DFT results

At the ωB97M-V//ωB97X-D3(BJ) level, the gas-phase dissociative electron attachment e⁻ + SiFI2 → SiI2 + F⁻ (remark: not checked against measurements) shows a thermochemical threshold energy at 0 K of 1.26 eV.
At the HSE06 level, Nb on In's site in bixbyite In2O3 (space group Ia-3) (C2-symmetric In site, charge +2) shows an on-site force constant of Nb (softest direction) of 27.6 eV/Å², an on-site force constant of Nb (intermediate direction) of 30.2 eV/Å² and an on-site force constant of Nb (stiffest direction) of 31.9 eV/Å².
According to r²SCAN+rVV10//rev-vdW-DF2, the reaction chd* → cyclo[CH2CHCHCHCHCH]* + H* on Si-terminated C54-TiSi2(111) (chd: 1,3-cyclohexadiene) (remark: the same calculation in rev-vdW-DF2 missed its lab check) has an activation barrier from the adsorbed reactant of 0.77 eV and an energy of the transition state relative to the gas-phase reactant of -0.14 eV.
At the optB88-vdW//rev-vdW-DF2 level, Al(CH3)2Cl* dissociation into Al(CH3)Cl* and CH3* on Rh(111) (remark: the same calculation in rev-vdW-DF2 missed its lab check; it probably has a faster way to split) shows an activation barrier from the adsorbed reactant of 0.03 eV and an energy of the transition state relative to the gas-phase reactant of -1.88 eV.
According to harmonic transition-state theory on r²SCAN+rVV10//rev-vdW-DF2, Mo(NH2)I4* dissociation to Mo(NH2)I3* and I* on the Mo/N termination of β-Mo2N(001) (remark: the same calculation in rev-vdW-DF2 missed its lab check on barriers; may include the slab's own magnetism; no saddle, as the path falls straight to the products) has a log10 of the forward rate constant in s⁻¹ (200 °C) of 13.0, a log10 of the forward rate constant in s⁻¹ (300 °C) of 13.1 and a log10 of the forward rate constant in s⁻¹ (400 °C) of 13.1.
According to scalar-relativistic r²SCAN, an isolated pair of neutral Ru and Hg atoms (lowest electronic state found, the interaction energy over the bare nuclei's repulsion) (remark: not checked against measurements) has a screening function (0.9 Å apart) of 0.00793, a screening function (1 Å apart) of 0.00547, a screening function (1.1 Å apart) of 0.00385, a screening function (1.2 Å apart) of 0.00275, a screening function (1.3 Å apart) of 0.00196 and a screening function (1.4 Å apart) of 0.00140.
At the TASK on r²SCAN+rVV10 geometries level, 2H-MoSe2 (space group P63/mmc) with Nb replacing 3.12% of the Mo atoms (5.0×10²⁰ cm⁻³) (bulk layered compound, periodic impurities in the neutral charge state, lattice vectors from r2SCAN+rVV10 before doping, SOC off) (remark: the same calculation in HSE06 missed its lab check; the sampled k-points may miss some valleys) shows an optical effective mass of the holes of 0.983 m_e and a unscreened plasma energy of 0.841 eV.
According to r²SCAN on r²SCAN+rVV10 geometries, a free-standing (112) film of 8 cation layers cut from tetragonal (P42/nmc) Hf0.5Zr0.5O2 (indexed on a 3.6 × 3.6 × 5.2 Å cell, Hf and Zr in alternate planes, with 1 HF taken up on each face per 37 Å² cell) (remark: not checked against measurements; it may have no barrier to the lower form; rough, as the bare film leaves this phase; only metastable) has an energy change from the bare film (per HF taken up, negative if favorable) of -2.472 eV.